Calculated properties

gas-phase dissociative attachment (e + In(SiH3) → SiH3 + In⁻) was studied in PBE0-D3(BJ)//ωB97X-D3(BJ) (remark: not checked against measurements; an atom's spin-orbit lowering may be too small), where its minimum energy thermochemically required for the reaction at 0 K equals 1.65 eV.

the gas-phase reaction e + RhH(PF3)4 → PF3⁺ + RhH(PF3)3 + 2e was studied in ωB97M-V//ωB97X-D3(BJ) (remark: not checked against measurements), where its minimum energy thermochemically required for the reaction at 0 K equals 12.69 eV.

the electron-induced heterolytic cleavage IrOF2 → IrF2⁺ + O⁻ in the gas phase was studied in CCSD(T)//ωB97X-D3(BJ) (remark: not checked against measurements; some of this molecule's thresholds have a large triples correction), where its minimum energy thermochemically required for the reaction at 0 K equals 13.37 eV.

Within B2GP-PLYP-D3(BJ)//ωB97X-D3(BJ), the gas-phase dissociative ionization e⁻ + GaMe2(dmp) → GaMe(dmp) + CH3⁺ + 2 e⁻ (dmp: 3-dimethylaminopropyl) (remark: not checked against measurements) is found to have a minimum energy thermochemically required for the reaction at 0 K of 13.06 eV.

Within PBE0-D3(BJ)//ωB97X-D3(BJ), the gas-phase dissociative electron attachment e⁻ + EtCOMe → CH3CH2C(O)CH2 + H⁻ (parent molecule: 2-butanone) (remark: not checked against measurements) is found to have a minimum energy thermochemically required for the reaction at 0 K of 3.35 eV.

the gas-phase dissociative ionization e⁻ + Sn(iPr)(NMe2)2 → Sn(iPr)(NMe2)⁺ + NMe2 + 2 e⁻ was studied in ωB97M-V//ωB97X-D3(BJ) (remark: not checked against measurements), where its minimum energy thermochemically required for the reaction at 0 K equals 8.35 eV.

the Mg⁺ + OH + 2e⁻ product channel in the electron ionization of gas-phase Mg(OH) was studied in r2SCAN-D4//ωB97X-D3(BJ) (remark: not checked against measurements), where its minimum energy thermochemically required for the reaction at 0 K equals 10.62 eV.

Within PBE0-D3(BJ)//ωB97X-D3(BJ), the gas-phase dissociative ionization e⁻ + Hf(NMe2)(OH)2 → Hf(OH)2 + NMe2⁺ + 2 e⁻ (remark: not checked against measurements; a ground state's spin is unsure; the ion is taken intact, though it has a lower isomer) is found to have a minimum energy thermochemically required for the reaction at 0 K of 12.53 eV.